First-principles data

ZnO, Ag_Zn–v_Zn, charge -2, spin 1/2, about Cs symmetry, nucleus: Zn with 4 O at 1.89 to 1.99 Å, 3.19 Å from the atom with the most spin, mean of 2 alike by HSE06 hybrid DFT (remark: the isotropic part lacks core polarization) → zinc-67 hyperfine interaction along the principal axis of weakest coupling -6.51 MHz, intermediate-magnitude principal value of the ⁶⁷Zn hyperfine tensor -6.64 MHz, largest-magnitude principal value of the ⁶⁷Zn hyperfine tensor -9.00 MHz